Simulation summary

Formula, Space group, System, Functional, Result
cotunnite-type CaH2, Pnma, interstitial H, DD-RSH-CAM, (-1/+1) defect level above the top of the valence band 3.01 eV; (-1/+1) defect level below the bottom of the conduction band 2.02 eV
Ag3AuS2, R32, "(10-11) surface, ending in Ag over S", r²SCAN, surface energy per unit area 0.36 J m⁻²